DFT results

| crystal | method | ρ [g/cc] | mean nearest-neighbor separation [Å] | a-axis lattice constant [Å] | average of the 3 shortest interatomic distances from the Te site [Å] | observed |
|---|---|---|---|---|---|---|
| cubic GeTe | rVV10 | 5.884 | 3.046 | 6.091 | 3.046 | density = 6.16 g/cm³ (cubic, 298 K), a = 5.986 Å (NaCl type) |